First-principles data

Formula & Symmetry & System & Functional & Valence band maximum below the vacuum level [eV] \\
\hline
1T-HfS₂ & P3̄m1 & 2D sheet, 1 monolayer & PBE+D3(BJ) & 6.33 \\